With PBEsol, we obtain for the SnPdAuAg(1 1 0) surface (space group No. 216) (4.6 Å slab) a work function of 4.5 eV.
Calculations on the (110) surface of ZrSnTe4 (space group Imma) (14.0 Å film) with r2SCAN yield a work function of 5.4 eV.
Calculations on the Zn$_{2}$IrY$_{3}$Mg$_{3}$(10$\bar{1}$0) surface (space group No. 189) (12.3 Å slab) with optB88-vdW yield a work function of 3.2 eV.
Calculations on the (11-20) surface of TaWCN (space group P-6m2) (4.4 Å film) with optB88-vdW yield a work function of 4.6 eV.
Calculations on a slab cut parallel to the (001) plane of WNb$_{2}$ (~10 Å thick, outermost Nb replaced by Mo) with PBEsol yield a work function of 4.0 eV.
With r2SCAN+rVV10, we obtain for the Cu$_{2}$NiMn(1 0 0) surface (space group No. 119) (7.2 Å slab) a work function of 4.4 eV.
Calculations on the AuBa(1 0 0) surface (space group No. 62) (8.3 Å slab) with rMS-RPBEl yield a work function of 1.7 eV.
Calculations on the YCaS$_{2}$(1 1 0) surface (space group No. 123) (8.3 Å slab) with r2SCAN (remark: doubtful) yield a work function of 2.0 eV.
Calculations on the ordered Ta$_{0.5}$Nb$_{0.5}$NiAl$_{2}$(0 1 0) surface (space group No. 8) (9.4 Å slab) with PBEsol yield a work function of 4.3 eV.
Calculations on the FeCa$_{3}$N$_{3}$(0 0 1) surface (space group No. 63) (12.4 Å slab) with vdW-DF-cx yield a work function of 3.1 eV.
With HSE06, we obtain for the InZnLaCa(1 1 0) surface (space group No. 216) (8.0 Å slab) a work function of 3.4 eV.
Calculations on the GaInCa$_{3}$(0 0 1) surface (space group No. 63) (7.9 Å slab) with PBEsol yield a work function of 3.2 eV.
Calculations on the Ti$_{2}$Hf$_{3}$C$_{2}$N$_{3}$(0 1 0) surface (space group No. 44) (4.5 Å slab) with HSE06 yield a work function of 2.3 eV.
Calculations on the AgBa$_{2}$(10$\bar{1}$0) surface (space group No. 164) (4.1 Å slab) with HSE06 yield a work function of 2.3 eV.
With r2SCAN, we obtain for the CuNiTe(0 0 1) surface (space group No. 129) (17.3 Å slab) a work function of 4.3 eV.
Calculations on the Fe$_{4}$YSi$_{2}$(1 0 0) surface (space group No. 136) (3.5 Å slab) with HISS (remark: doubtful) yield a work function of 4.4 eV.